A 2D slab of Al2Se5 in C2/m (thickness of 2 layers) was studied in rVV10, where its hole mass (harmonic mean over directions) equals 0.696 m_e. Within r2SCAN+rVV10, Ti2NbMn3 in P4/mmm (remark: doubtful) is found to have a density of states within about 0.4 eV of the Fermi level of 0.691 states/eV per atom, a spin polarisation near the Fermi level of -48.61 % and a largest spin moment on one atom of 2.783 μB. Within DFT-HSE06, ruthenium at the iridium position in HfIrAl2 in Cmcm (site fraction 1/8) is found to have a substitution energy of 1.21 eV. Within PET-OMAD-S (machine-learned potential), Sc4HfN5 (010) in Immm (4.5-Å-thick slab) is found to have a surface energy of 1.38 J/m2. Neutral selenium on the tellurium site (site 1 of 4) in HfZrSe2Te2 in Pm (24 atoms/cell) was studied in r2SCAN+D3(BJ), where its mean outward shift of the defect site's first shell of neighbours equals -0.055 Å and its largest shift of a host atom equals 0.066 Å. Within DFT-PBEsol, neutral ruthenium on the copper site in RuNi2Cu in P-6m2 (36 atoms per supercell, pure elements as reference) is found to have a defect formation energy of 0.91 eV. Within r2SCAN+D3(BJ), a 2D slab of PtTeSe4 in C2/m (1L) is found to have an electron affinity of 4.53 eV. Within DFT-HSE06, the (100) surface of Hg2Zn3S4Se in I-4m2 (3.9 Å film) is found to have an ionization energy of 6.24 eV. Within DFT-PBEsol, Hf4SbAsP2 (11-20) in P-6m2 (9.3-Å-thick slab) is found to have a surface energy of 1.88 J/m2. Within PBEsol+DMFT, vanadium sesquioxide in C2/m is found to have a largest lasting moment of a d shell in the paramagnet of 1.351 μB, a largest instantaneous moment of a d shell of 1.952 μB and a mass enhancement of the quasiparticles of 3.748. Within DFT-r2SCAN, YCu7O12 in Im-3 is found to have a density of states within about 0.4 eV of the Fermi level of 0.355 states/eV per atom. Hydrogen at the oxygen position in hexagonal zirconium monoxide in P-62m (site fraction 1/18) was studied in DFT-r2SCAN, where its density of states within about 0.4 eV of the Fermi level equals 0.191 states/eV per atom. Within DFT-HSE06, a neutral vacant zirconium site in ZrNi2Cu in I4/mmm (32 atoms/cell) is found to have a density of states within about 0.4 eV of the Fermi level of 0.338 states/eV per atom. Within SevenNet-0 (machine-learned potential), CdHfO3 in Pnma is found to have a volume of 12.8 Å³/atom. Within PET-OMat-S (machine-learned potential), Pt2CoNiAl6 in Pm is found to have an energy of formation of -0.75 eV/atom. CsRbLiDyBr6 in Pmmm was studied in PET-OMat-S (machine-learned potential), where its volume equals 35.3 Å³/atom. Within DFT-PBEsol, Nb2RhCo2 (100) in P4/mbm (10.1-Å-thick slab) is found to have a surface energy of 2.97 J/m2. The (100) surface of InAl4P5 in I-4 (13.1 Å film) was studied in DFT-HSE06, where its ionization energy equals 5.45 eV. Lanthanum at the strontium position in Sr2Ag4GaSn3 in C222 (site fraction 1/6) was studied in BEEF-vdW, where its density of states within about 0.4 eV of the Fermi level equals 0.500 states/eV per atom. Within DFT-r2SCAN, CsIF (110) in I4/mmm (9.3-Å-thick slab) is found to have an electron affinity of 3.02 eV. nickel monosilicide in C2/m was studied in r2SCAN+rVV10, where its energy of formation equals -0.41 eV/atom. Experimentally, NiSi (Pnma) has a formation enthalpy of -85.3 kJ/mol (298 K). Within DFT-PBEsol, LaO3 (100) in Cmcm (10.1-Å-thick slab) is found to have a surface energy of 1.24 J/m2. Within PBEsol+DMFT, antimony at the tungsten position in WCrO4 in Cmmm (site fraction 1/4) (remark: not the ground state) is found to have a largest lasting moment of a d shell in the paramagnet of 2.940 μB and a largest instantaneous moment of a d shell of 3.099 μB. VSn2 in P6422 was studied in v2-sregTM, where its density of states within about 0.2 eV of the Fermi level equals 0.559 states/eV per atom, its spin polarisation near the Fermi level equals 11.91 % and its largest spin moment on one atom equals 0.957 μB.